Crystal & Case & Method & Remark & Initial-state component of the Si 2p binding-energy shift, referenced to the average peak position inside the pristine Si$_{0.75}$Ge$_{0.25}$ [eV] & Screening part of ΔBE(Si 2p) vs. avg. BE inside defect-free Si$_{0.75}$Ge$_{0.25}$ [eV] \\
\hline
HfO2/SiO2 on Si0.75Ge0.25(001) strained to Si & Si atom (bonded to 3 Si at 2.36 to 2.38 Å and 1 Ge at 2.42 Å; 5.6 Å from the defect's centre; 1.7 Å into the Si0.75Ge0.25 from the Si0.75Ge0.25/SiO2 interface at the channel's upper face) at interstitial H (charge 0; spin moment 1 μB; 1.4 Å into the amorphous SiO2 from the Si0.75Ge0.25/SiO2 interface at the channel's upper face) in a stack & PBEsol ΔSCF on HSE06 geometries & atoms' shifts narrowly missed their lab check; one small model of the interface; the alloy is an ordered stand-in; the frozen core made Si's shifts 12% too large in test molecules & -0.18 & 0.09 \\